DFT results

Task: estimate the r2SCAN result for K7NaSc8Cl16F16 [Fmm2].
Answer: net spin moment 0.00 μB per atom

Q: What does r2SCAN give for Si: silicon with 2 O and 2 P added, and 2 Si removed, in charge state +1, structure aa85f3?
A: The energy relative to the starting structure is -0.26 eV.

Task: estimate the r2SCAN result for LiAgO [I4/mmm].
Answer: formation enthalpy -1.12 eV atom⁻¹

Task: estimate the the study of doping limits (r2SCAN, against HSE06's band edges) result for wurtzite magnesium selenide.
Answer: p-type doping limit relative to the valence band maximum 0.27 eV and EC − EF at the n-type doping limit -0.65 eV

Task: estimate the HSE (33% exact exchange) with PBEsol spin-orbit shift result for AlSb:Be ([Be] = 10^20.4 cm⁻³, growth temperature 850 °C, anion share 0.65).
Answer: acceptor level EA 0.0299 eV

Task: estimate the HSE (32% exact exchange) result for Si-doped Al36Ga12N48.
Answer: ΔE vs. unstrained binaries 8 meV per cation

Task: estimate the r2SCAN result for the lanthanum nickel iodide La2Ni2I [P-6m2].
Answer: volumetric mass density 6.64 g/cm³, signed distance to the hull of all other phases (positive above) 7 meV/atom, cohesive energy 4.46 eV atom⁻¹ and D(EF) 0.89 per eV per atom

Q: What does HSE06 give for Ca(NH2)2 (calcium amide) [I41/amd]?
A: The calculated minimum direct band gap is 4.34 eV.

Q: What does VASP (PBE-TS) give for GeO2 in the SSZ-35 (STF) framework at 8 bar and 395 K (SF6 as the sole adsorbate)?
A: The −ΔH_ads is 50.1 kJ/mol and the intracrystal diffusional barrier is 11.5 RT.

Q: What does VASP (PBEsol), unrelaxed give for 10 nm thick TiN with Σ5(210) grain boundaries decorated with both Sc and O?
A: The log10 lifetime (h) is -0.35, the solution energy of copper is 0.295 eV, the energy barrier for Cu migration is 0.881 eV and the EGB is 1.92 J/m^2.

Task: estimate the PBE result for LaRuSi [P4/nmm].
Answer: volumetric mass density 6.85 g/cm³, signed distance to the hull of all other phases (positive above) -42 meV/atom, cohesive energy 5.97 eV atom⁻¹ and D(EF) 0.76 per eV per atom

Q: What does r2SCAN give for Li4O(OH)2 [I4/mmm]?
A: The formation enthalpy is -1.74 eV atom⁻¹.